Calculated properties

Q: What does r²SCAN give for Pu$_3$AsO$_3$ (R$\bar{3}$, No. 148)?
A: The magnetic moment is 2.14 μB/atom.

Q: What does r2SCAN+U give for β-CsCoO$_2$?
A: The magnetic moment is 0.00 μB/atom.

Q: What does r²SCAN give for palladium rhodium fluoride (PdRhF$_6$) (P2$_1$/c, No. 14)?
A: The magnetic moment is 0.00 μB/atom.

Q: What does r²SCAN give for vanadium indium silicide (V$_6$InSi) (Pm$\bar{3}$, No. 200)?
A: The magnetic moment is 0.00 μB/atom.

Task: estimate the r²SCAN result for actinium rhodium ruthenium oxide (AcRhRuO$_6$) (P312, No. 149).
Answer: magnetic moment 0.22 μB/atom

Q: What does r²SCAN give for RbNpMoO6 (C2/m)?
A: The magnetic moment is 0.22 μB/atom.

Task: estimate the r²SCAN result for Eu(SO$_4$)Cl (P2$_1$/c, No. 14).
Answer: magnetic moment 0.86 μB/atom

Task: estimate the r2SCAN+rVV10 result for thallium neptunium bromide (TlNp$_2$Br$_6$) (C2/m, No. 12).
Answer: magnetic moment 1.00 μB/atom

Q: What does r²SCAN give for silver palladium zirconium fluoride (AgPdZr$_2$F$_{11}$) (C2/m, No. 12)?
A: The magnetic moment is 0.00 μB/atom.

Q: What does r²SCAN give for gadolinium plutonium oxide (Gd$_6$PuO$_{12}$) (R$\bar{3}$, No. 148)?
A: The magnetic moment is 0.00 μB/atom.

Task: estimate the r²SCAN result for VFeIr$_6$ intermetallic (P4/mmm, No. 123).
Answer: magnetic moment 0.00 μB/atom

Task: estimate the r2SCAN+U+rVV10 result for CdMn5Br12 (C2/m).
Answer: magnetic moment 0.28 μB/atom

Task: estimate the r²SCAN result for Y$_6$Co$_2$Zn intermetallic (Immm, No. 71).
Answer: magnetic moment 0.00 μB/atom

Task: estimate the r²SCAN result for TiNbFe$_4$ intermetallic (P$\bar{3}$m1, No. 164).
Answer: magnetic moment 1.33 μB/atom

Task: estimate the r²SCAN result for ytterbium ruthenium oxide (YbRu$_2$O$_6$) (P$\bar{3}$1m, No. 162).
Answer: magnetic moment 0.00 μB/atom

Task: estimate the r²SCAN result for silver copper gallium fluoride (Ag$_2$CuGaF$_6$) (P2$_1$/c, No. 14).
Answer: magnetic moment 0.01 μB/atom